Calculated properties

Crystal, Symmetry, Functional, Remark, ΔHf [eV atom⁻¹]
BeAg2SiTeSe3, P1, HSE, -, -0.45
RuB, P-6m2, SevenNet-0 (machine-learned potential), -, -0.29
Y3Pd2Zn, P-3m1, r²SCAN+rVV10, -, -0.72
CaLaAuZn, F-43m, OFR2, doubtful: it includes the strain energy of another functional's geometry, -0.54
Mg2Hg2Te3Se, Pm, PET-OMAD-S (machine-learned potential), -, -0.54
HfTa2Se6, C2/m, HSE06+D3(BJ), doubtful: it includes the strain energy of another functional's geometry, -1.06
As4O2Se3S, Cm, rev-vdW-DF2, -, -0.47
KRbAsOF5, Imm2, revTPSS, doubtful: it includes the strain energy of another functional's geometry, -2.33
ordered TiW0.5Mo0.5C2, R3m, GGA-PBEsol, -, -0.47
Co2PdSi2, P4/mbm, HSE, doubtful: it includes the strain energy of another functional's geometry, -0.35
Ba2AuIn4Ge3, P-4m2, DFT-LDA, doubtful: it includes the strain energy of another functional's geometry, -0.41
Ni6SnSe2, I4mm, GGA-PBEsol, -, -0.25